Task: estimate the r²SCAN result for Sc5Pt26Bi10 (I4).
Answer: modulus of rigidity (G) 34 GPa and Young's modulus 86 GPa

Task: estimate the r²SCAN result for Ta₂Si₃As (Cmcm).
Answer: modulus of rigidity (G) 100 GPa and Young's modulus 251 GPa

Task: estimate the r²SCAN result for W₅Nb₄Ta₁₂NaTe₂ (P4/mmm).
Answer: modulus of rigidity (G) 49 GPa and Young's modulus 132 GPa

Q: What does r²SCAN give for the lithium calcium oxide Li₂CaO₂ (P-3m1)?
A: The modulus of rigidity (G) is 75 GPa and the Young's modulus is 180 GPa.

Q: What does r²SCAN give for ScTi2N3 (C2/m)?
A: The modulus of rigidity (G) is 192 GPa and the Young's modulus is 464 GPa.

Task: estimate the r²SCAN result for the titanium niobium boride TiNb₂B₆ (P6/mmm).
Answer: modulus of rigidity (G) 240 GPa and Young's modulus 562 GPa

Q: What does r²SCAN give for the yttrium oxide Y₃O₂ (P-3m1)?
A: The modulus of rigidity (G) is 20 GPa and the Young's modulus is 54 GPa.

Task: estimate the r²SCAN result for Fe3Co7 (Cmmm).
Answer: modulus of rigidity (G) 112 GPa and Young's modulus 283 GPa

Task: estimate the r²SCAN result for the palladium aluminum fluoride PdAl₄F₁₅ (P-1).
Answer: modulus of rigidity (G) 56 GPa and Young's modulus 122 GPa

Task: estimate the r²SCAN result for V₂La₂NaKO₈ (P2₁/m).
Answer: modulus of rigidity (G) 48 GPa and Young's modulus 124 GPa

Q: What does GGA-PBEsol give for Ta6PdBi (Cmcm)?
A: The modulus of rigidity (G) is 40 GPa and the Young's modulus is 110 GPa.

Q: What does r²SCAN give for the lanthanum silver tantalum oxide LaAgTa₂O₇ (P4₁22)?
A: The modulus of rigidity (G) is 91 GPa and the Young's modulus is 234 GPa.

Q: What does r²SCAN give for the bismuth titanium tungsten oxide Bi₂TiWO₈ (P222₁)?
A: The modulus of rigidity (G) is 25 GPa and the Young's modulus is 69 GPa.

Task: estimate the r²SCAN result for the nickel antimonide Ni₃Sb (P-4m2).
Answer: modulus of rigidity (G) 33 GPa and Young's modulus 85 GPa

Task: estimate the r²SCAN result for KV5O8 (C2/m).
Answer: modulus of rigidity (G) 48 GPa and Young's modulus 125 GPa

Q: What does r2SCAN+D3 give for the osmium chloride OsCl₃ (P6₃/mcm)?
A: The modulus of rigidity (G) is 10 GPa and the Young's modulus is 27 GPa.